Formula & Space group & Case & Functional & Remark & Result \\
\hline
cubic boron arsenide & - & boron-site calcium (CaB), Δμ$_i$ = 0 for all elements, relative to the elemental phases & HSE06 & not checked against measurements & formation energy with Fermi level in mid gap 4.72 eV; most stable charge with Fermi level in mid gap -1 e; formation energy with Fermi level at valence band top (charge 0) 4.93 eV; formation energy with Fermi level at valence band top (charge -1) 5.64 eV \\
cubic ordered In$_{0.25}$Al$_{0.75}$P & P$\bar{4}$3m & indium-site strontium (SrIn), ordered alloy, chemical potentials referenced to the elemental phases & r2SCAN with HSE06 band edges & not checked against measurements & formation energy with Fermi level in mid gap 0.93 eV; most stable charge with Fermi level in mid gap -1 e \\
tetragonal ordered In$_{0.5}$Al$_{0.5}$P & P$\bar{4}$m2 & phosphorus-site boron (BP), Δμ$_i$ = 0 for all elements, relative to the elemental phases & HSE06 & not checked against measurements & formation energy with Fermi level in mid gap 3.35 eV; most stable charge with Fermi level in mid gap -2 e; formation energy with Fermi level at valence band top (charge 0) 4.10 eV; formation energy with Fermi level at valence band top (charge -1) 4.60 eV; formation energy with Fermi level at valence band top (charge -2) 5.61 eV \\
cubic ordered Mg$_{0.25}$Zn$_{0.75}$Se & P$\bar{4}$3m & magnesium-site lithium (LiMg), ordered alloy, chemical potentials referenced to the elemental phases & r2SCAN with HSE06 band edges & not checked against measurements & formation energy with Fermi level in mid gap 0.83 eV; most stable charge with Fermi level in mid gap -1 e \\
rhombohedral lanthanum aluminum oxide & - & aluminum-site rhenium (ReAl), Δμ$_i$ = 0 for all elements, relative to the elemental phases & r2SCAN with HSE06 band edges & not checked against measurements & formation energy with Fermi level in mid gap 5.64 eV; most stable charge with Fermi level in mid gap 1 e \\
zinc-blende ZnTe & - & iron interstitial defect (Fe$_{\mathrm{i}}$), Δμ$_i$ = 0 for all elements, relative to the elemental phases & HSE06 & a lower state may be missing; a hybrid suits this metal reservoir poorly; not checked against measurements & formation energy with Fermi level in mid gap 1.77 eV; most stable charge with Fermi level in mid gap 1 e; formation energy with Fermi level at valence band top (charge +2) 0.33 eV; formation energy with Fermi level at valence band top (charge +1) 0.61 eV \\
luzonite Ga$_{0.75}$Al$_{0.25}$As & - & aluminum-site barium (BaAl), ordered alloy, chemical potentials referenced to the elemental phases & rev-vdW-DF2 with HSE06 band edges & not converged with the cell's size; not checked against measurements & formation energy with Fermi level in mid gap 1.92 eV; most stable charge with Fermi level in mid gap -1 e \\
cubic ordered Mg$_{0.125}$Zn$_{0.875}$Se & F$\bar{4}$3m & zinc-site titanium (TiZn), at the 4b lattice site of an ordered alloy, with 4 selenium neighbours averaging 2.47 Å from the site, atoms exchanged with the pure elemental phases & r2SCAN with HSE06 band edges & not checked against measurements & formation energy with Fermi level in mid gap -0.18 eV; most stable charge with Fermi level in mid gap 1 e \\